First-principles data

| crystal | method | remark | 0 K thermochemical threshold energy [eV] |
|---|---|---|---|
| the gas-phase dissociative ionization e⁻ + SiF3(NCO) → SiF2(NCO) + F⁺ + 2 e⁻ | B2GP-PLYP-D3(BJ)//ωB97X-D3(BJ) | not checked against measurements | 24.31 |
| electron-impact fragmentation of TiCl(NH2) gas into the positive ion TiCl⁺ and the negative ion NH2⁻ | B2GP-PLYP-D3(BJ)//ωB97X-D3(BJ) | not checked against measurements | 10.37 |